| Compound | Symmetry | Case | Method | Remark | Result | expt. |
|---|---|---|---|---|---|---|
| half-Heusler ScPtSb | - | - | CHGNet 0.3.0 (machine-learned potential) | - | cell volume per atom 22.0 Å3/atom | - |
| ordered Sn₀.₇₅Si₀.₂₅O₂ | Immm, orthorhombic | - | DFT (PBE) | - | lowest zone-center optical phonon frequency (negative if imaginary) 100.8 1/cm | - |
| nickel oxide (NiO) | - | atomically thin sheet, on the lattice of SnO | WC | doubtful: the cell isn't fully relaxed | electronic density of states near the Fermi level (within about 0.2 eV) 1.592 states/eV per atom; DOS spin polarization near E_F -10.39 %; maximum atom-resolved spin moment 1.025 Bohr magnetons | - |
| bismuth telluride (Bi₂Te₃) | R3̄m, rhombohedral | - | GFN1-xTB (tight binding) | - | lowest zone-center optical phonon frequency (negative if imaginary) 45.29 1/cm | - |
| zinc cadmium tin oxide (Zn₂Cd₃Sn₃O₈) | P4mm, tetragonal | at 2 GPa | PBE+D3(BJ) | - | cell volume per atom 14.8 Å3/atom | - |
| yttrium indium nitride (Y₂In₃N₅) | I4/mmm, tetragonal | - | rSCAN | - | calculated min. direct gap 1.107 eV | - |
| SnGe3 | P3m1 | +3% shear strain between [1-100] and [11-20] | DFT (PBEsol) | - | ΔE vs. the undeformed cell 2.278 meV atom⁻¹; shear stress τ 0.977 GPa | - |
| silver gallium telluride (AgGaTe₂) | R3m, rhombohedral | - | rev-vdW-DF2 | - | heat of formation 0.01 eV per atom | AgGaTe2 (I-42d): formation enthalpy = -119.6 kJ/mol (298 K, EMF) |
| Pb₅S₂SeTe₂ | I4mm, tetragonal | - | DFT (PBE) | - | cell volume per atom 31.9 Å3/atom | - |
| ordered Cd₀.₅Zn₀.₅Se | P3m1, trigonal | - | PBE+D3(BJ) | - | direction-averaged hole mass m_h (harmonic mean) 0.206 mₑ | - |
| In₂AlPAs₂ | Cm, monoclinic | - | DFT (LDA) | - | a-axis length 13.60 Å; b-axis length 4.119 Å; unit-cell parameter c 5.812 Å; theoretical density 4.928 g/cm3; mean distance to the closest neighbouring atom 2.438 Å; conventional-cell β 115.1 ° | - |
| BaTi2Sb2S | P4/mmm | +1.6% uniaxial strain along [001] | DFT (PBEsol) | - | average lateral strain -0.316 % | - |
| Hg₄STe₂Se | Pmm2, orthorhombic | - | MACE-MPA-0 (machine-learned potential) | - | heat of formation -0.17 eV per atom | - |
| lutetium indium nitride (Lu₃InN₄) | C2/m, monoclinic | C2/m order with 46% unlike pairs | DFT (PBEsol) | - | theoretical density 11.12 g/cm3; mean distance to the closest neighbouring atom 2.331 Å; a-axis length 11.54 Å; b-axis length 6.626 Å; unit-cell parameter c 5.768 Å; conventional-cell β 109.5 ° | - |
| Fe5Co3PtNi | Amm2 | +2% biaxial strain in the (001) plane, other dimensions held | DFT (PBE) | - | magnetization M 1.92 Bohr magnetons per atom | - |
| SnSi2O6 | C222 | -1.6% biaxial strain in the (001) plane | MACE-MPA-0 (machine-learned potential) | - | ΔE vs. the undeformed cell 2.404 meV atom⁻¹; mean biaxial stress (tension positive) -1.453 GPa | - |
| silver scandium selenide (AgScSe₂) | R3̄m, rhombohedral | - | DFT (PBE) | - | relative energy E_rel (reference: P4/mmm structure) -102.5 meV atom⁻¹ | - |
| tetragonal SrRuO₃ | I4/mcm, tetragonal | - | WC | - | magnetization M 0.32 Bohr magnetons per atom | SrRuO3 (orthorhombic): saturation moment per atom = 0.28 μB (low temperature) |
| Mn-Fe-Pd-Ni compound MnFePdNi₅ | Immm, orthorhombic | -1.2% biaxial strain in the (010) plane | DFT (PBEsol) | - | cell volume per atom 11.2 Å3/atom | - |
| tantalum niobium tungsten carbide (TaNb₂WC₂) | P3m1, trigonal | P3m1 order with 30% unlike pairs | PET-OMAD-S (machine-learned potential) | - | energy measured from that of the P3m1 ordering with an unlike-pair fraction of 40% 1.127 meV atom⁻¹ | - |
| yttrium iron gallium oxide (YFe₃Ga₄O₁₂) | C2, monoclinic | - | PBE+U | - | a-axis length 7.407 Å; b-axis length 11.28 Å; unit-cell parameter c 6.621 Å; conventional-cell β 115.0 ° | - |
| Ga₄B₂N₃P₃ | P3m1, trigonal | - | SCAN | - | electronic density of states near the Fermi level (within about 0.4 eV) 0.140 states/eV per atom | - |
| barium aluminum niobium oxide (BaAl₂NbO₆) | R32, rhombohedral | - | RPBE | - | electronic density of states near the Fermi level (within about 0.2 eV) 0.526 states/eV per atom | - |
| Al₂NP | P3m1, trigonal | +2% biaxial strain in the (0001) plane | DFT (r2SCAN) | - | ΔE vs. the undeformed cell 8.868 meV atom⁻¹; mean biaxial stress (tension positive) 4.717 GPa | - |
| SbB₃N₄ | Imm2, orthorhombic | - | GFN1-xTB (tight binding) | - | electronic density of states near the Fermi level (within about 0.2 eV) 0.324 states/eV per atom | - |
| wurtzite GeC | P6₃mc, hexagonal | - | DFT (r2SCAN) | - | theoretical density 5.892 g/cm3; mean distance to the closest neighbouring atom 1.976 Å; a-axis length 3.222 Å; unit-cell parameter c 5.306 Å; shortest interatomic distance involving Ge 1.976 Å | - |
| ordered Ge₀.₅Si₀.₅O₂ | Ima2, orthorhombic | - | DFT (PBE) | - | heat of formation -2.15 eV per atom | - |
| CaFe₂PAs | I4mm, tetragonal | -2% uniaxial strain along [100] | DFT (PBEsol) | - | electronic density of states near the Fermi level (within about 0.2 eV) 0.498 states/eV per atom; ΔE vs. the undeformed cell 4.238 meV atom⁻¹; longitudinal stress in uniaxial tension (+) or compression (−) -4.274 GPa | - |
| niobium phosphide (NbP) | P6̄m2, hexagonal | - | DFT (PBEsol) | - | single-crystal elastic constant C33 413.1 GPa; single-crystal elastic constant C44 198.2 GPa | - |
| BaCaTi2O6 | P4/mmm | - | DFT (PBE) | doubtful | direction-averaged hole mass m_h (harmonic mean) 1.152 mₑ | - |
| Fe-Cu-Ni compound Fe₂CuNi₅ | Pmmm, orthorhombic | +0.5% biaxial strain in the (001) plane | EAM (force field) | - | ΔE vs. the undeformed cell 0.248 meV atom⁻¹; mean biaxial stress (tension positive) 0.691 GPa | - |
| Ga₂AsI | P3m1, trigonal | - | PET-MAD-S 1.6 (machine-learned potential) | doubtful: it includes the strain energy of another functional's geometry | heat of formation -0.17 eV per atom | - |